Simulation summary

Fr$_{2}$MnTiS$_{4}$ in Fddd
functional: r2SCAN+rVV10
average net Bader charge per Fr atom: 0.84 e
average net Bader charge per Mn atom: 1.15 e
average net Bader charge per Ti atom: 1.77 e
average net Bader charge per S atom: -1.15 e